Simulation summary

Ca$_2$GaIrO$_6$ (P2$_1$/c); r2SCAN; root-mean-square displacement of Ca along one axis at 0 K 0.048 Å; root-mean-square displacement of Ga along one axis at 0 K 0.036 Å; root-mean-square displacement of Ir along one axis at 0 K 0.025 Å; root-mean-square displacement of O along one axis at 0 K 0.056 Å
Nd2O2S (P-3m1); r2SCAN; root-mean-square displacement of Nd along one axis at 0 K 0.031 Å; root-mean-square displacement of O along one axis at 0 K 0.055 Å; root-mean-square displacement of S along one axis at 0 K 0.049 Å
Mn3Fe2Ge3O12 (Ia-3d); r2SCAN+U; root-mean-square displacement of Mn along one axis at 0 K 0.050 Å; root-mean-square displacement of Fe along one axis at 0 K 0.039 Å; root-mean-square displacement of Ge along one axis at 0 K 0.035 Å; root-mean-square displacement of O along one axis at 0 K 0.058 Å
tetragonal spinel LiZnNbO$_4$; r2SCAN; root-mean-square displacement of Li along one axis at 0 K 0.090 Å; root-mean-square displacement of Zn along one axis at 0 K 0.042 Å; root-mean-square displacement of Nb along one axis at 0 K 0.034 Å; root-mean-square displacement of O along one axis at 0 K 0.056 Å
SrZnO$_2$ (P3$_1$21); r2SCAN; root-mean-square displacement of Sr along one axis at 0 K 0.045 Å; root-mean-square displacement of Zn along one axis at 0 K 0.043 Å; root-mean-square displacement of O along one axis at 0 K 0.063 Å
Y2Se3 (Fddd); r2SCAN+rVV10; root-mean-square displacement of Y along one axis at 0 K 0.041 Å; root-mean-square displacement of Se along one axis at 0 K 0.043 Å
AgGaSiS$_4$ (I$\bar{4}$); r2SCAN; root-mean-square displacement of Ag along one axis at 0 K 0.052 Å; root-mean-square displacement of Ga along one axis at 0 K 0.044 Å; root-mean-square displacement of Si along one axis at 0 K 0.049 Å; root-mean-square displacement of S along one axis at 0 K 0.054 Å
Gd$_5$Y$_3$O$_{12}$ (I2$_1$2$_1$2$_1$); r2SCAN; root-mean-square displacement of Gd along one axis at 0 K 0.030 Å; root-mean-square displacement of Y along one axis at 0 K 0.034 Å; root-mean-square displacement of O along one axis at 0 K 0.055 Å
monoclinic K$_2$TeCl$_6$; r2SCAN+rVV10; root-mean-square displacement of K along one axis at 0 K 0.075 Å; root-mean-square displacement of Te along one axis at 0 K 0.044 Å; root-mean-square displacement of Cl along one axis at 0 K 0.070 Å
Pr$_3$Al$_4$Si$_6$ (P$\bar{3}$m1); r2SCAN; root-mean-square displacement of Pr along one axis at 0 K 0.035 Å; root-mean-square displacement of Al along one axis at 0 K 0.054 Å; root-mean-square displacement of Si along one axis at 0 K 0.051 Å
BaCa3F8 (Pm-3m); r2SCAN; root-mean-square displacement of Ba along one axis at 0 K 0.035 Å; root-mean-square displacement of Ca along one axis at 0 K 0.049 Å; root-mean-square displacement of F along one axis at 0 K 0.065 Å
CaMg$_6$ZnO$_8$ (P4/mmm); r2SCAN; root-mean-square displacement of Ca along one axis at 0 K 0.039 Å; root-mean-square displacement of Mg along one axis at 0 K 0.049 Å; root-mean-square displacement of Zn along one axis at 0 K 0.041 Å; root-mean-square displacement of O along one axis at 0 K 0.054 Å
Nd$_3$UO$_6$Cl$_3$ (P6$_3$/m); r2SCAN; root-mean-square displacement of Nd along one axis at 0 K 0.034 Å; root-mean-square displacement of U along one axis at 0 K 0.027 Å; root-mean-square displacement of O along one axis at 0 K 0.057 Å; root-mean-square displacement of Cl along one axis at 0 K 0.056 Å
KAsF6 (R-3); r2SCAN; root-mean-square displacement of K along one axis at 0 K 0.068 Å; root-mean-square displacement of As along one axis at 0 K 0.043 Å; root-mean-square displacement of F along one axis at 0 K 0.072 Å
CaNi$_2$O$_4$ (P2/c); r2SCAN+U; root-mean-square displacement of Ca along one axis at 0 K 0.047 Å; root-mean-square displacement of Ni along one axis at 0 K 0.035 Å; root-mean-square displacement of O along one axis at 0 K 0.054 Å
MgZr$_4$N$_5$ (I4/m); r2SCAN; root-mean-square displacement of Mg along one axis at 0 K 0.050 Å; root-mean-square displacement of Zr along one axis at 0 K 0.032 Å; root-mean-square displacement of N along one axis at 0 K 0.051 Å
PrBi2O4Br (P4/mmm); r2SCAN; root-mean-square displacement of Pr along one axis at 0 K 0.032 Å; root-mean-square displacement of Bi along one axis at 0 K 0.031 Å; root-mean-square displacement of O along one axis at 0 K 0.057 Å; root-mean-square displacement of Br along one axis at 0 K 0.053 Å
Ca$_5$Ge$_3$H (I4/mcm); r2SCAN; root-mean-square displacement of Ca along one axis at 0 K 0.056 Å; root-mean-square displacement of Ge along one axis at 0 K 0.046 Å; root-mean-square displacement of H along one axis at 0 K 0.144 Å
TlInS2 (R-3m); r2SCAN; root-mean-square displacement of Tl along one axis at 0 K 0.047 Å; root-mean-square displacement of In along one axis at 0 K 0.041 Å; root-mean-square displacement of S along one axis at 0 K 0.055 Å
EuIrAgH$_6$ (F$\bar{4}$3m); r2SCAN; root-mean-square displacement of Eu along one axis at 0 K 0.036 Å; root-mean-square displacement of Ir along one axis at 0 K 0.033 Å; root-mean-square displacement of Ag along one axis at 0 K 0.057 Å; root-mean-square displacement of H along one axis at 0 K 0.151 Å
double perovskite NaBa$_2$IO$_6$; r2SCAN; root-mean-square displacement of Na along one axis at 0 K 0.057 Å; root-mean-square displacement of Ba along one axis at 0 K 0.037 Å; root-mean-square displacement of I along one axis at 0 K 0.029 Å; root-mean-square displacement of O along one axis at 0 K 0.062 Å
Hf$_2$Si (I4/mcm); r2SCAN; root-mean-square displacement of Hf along one axis at 0 K 0.028 Å; root-mean-square displacement of Si along one axis at 0 K 0.045 Å
Ge$_2$P$_2$S$_6$ (Pc); r2SCAN+rVV10; root-mean-square displacement of Ge along one axis at 0 K 0.052 Å; root-mean-square displacement of P along one axis at 0 K 0.049 Å; root-mean-square displacement of S along one axis at 0 K 0.059 Å
AgNiGaF6 (P-31c); r2SCAN+U; root-mean-square displacement of Ag along one axis at 0 K 0.047 Å; root-mean-square displacement of Ni along one axis at 0 K 0.044 Å; root-mean-square displacement of Ga along one axis at 0 K 0.041 Å; root-mean-square displacement of F along one axis at 0 K 0.065 Å
Ba2AgPtO6 (I4/m); r2SCAN; root-mean-square displacement of Ag along one axis at 0 K 0.037 Å; root-mean-square displacement of Ba along one axis at 0 K 0.039 Å; root-mean-square displacement of Pt along one axis at 0 K 0.028 Å; root-mean-square displacement of O along one axis at 0 K 0.065 Å
Na$_3$NiH$_5$ (Cmcm); r2SCAN; root-mean-square displacement of Na along one axis at 0 K 0.073 Å; root-mean-square displacement of Ni along one axis at 0 K 0.048 Å; root-mean-square displacement of H along one axis at 0 K 0.171 Å
ZnS2O6F2 (P-3); r2SCAN+rVV10; root-mean-square displacement of Zn along one axis at 0 K 0.047 Å; root-mean-square displacement of S along one axis at 0 K 0.046 Å; root-mean-square displacement of O along one axis at 0 K 0.065 Å; root-mean-square displacement of F along one axis at 0 K 0.070 Å
LiUO$_2$(BO$_3$) (P2$_1$/c); r2SCAN; root-mean-square displacement of Li along one axis at 0 K 0.087 Å; root-mean-square displacement of U along one axis at 0 K 0.028 Å; root-mean-square displacement of B along one axis at 0 K 0.053 Å; root-mean-square displacement of O along one axis at 0 K 0.062 Å
InMoO$_4$ (P2$_1$/c); r2SCAN+U; root-mean-square displacement of In along one axis at 0 K 0.034 Å; root-mean-square displacement of Mo along one axis at 0 K 0.031 Å; root-mean-square displacement of O along one axis at 0 K 0.055 Å
NP-LaPtSn; r2SCAN; root-mean-square displacement of La along one axis at 0 K 0.038 Å; root-mean-square displacement of Pt along one axis at 0 K 0.036 Å; root-mean-square displacement of Sn along one axis at 0 K 0.037 Å
HfMo$_2$ (Fd$\bar{3}$m); r2SCAN; root-mean-square displacement of Hf along one axis at 0 K 0.030 Å; root-mean-square displacement of Mo along one axis at 0 K 0.032 Å
AgZnPO$_4$ (P2$_1$/c); r2SCAN; root-mean-square displacement of Ag along one axis at 0 K 0.049 Å; root-mean-square displacement of Zn along one axis at 0 K 0.045 Å; root-mean-square displacement of P along one axis at 0 K 0.043 Å; root-mean-square displacement of O along one axis at 0 K 0.064 Å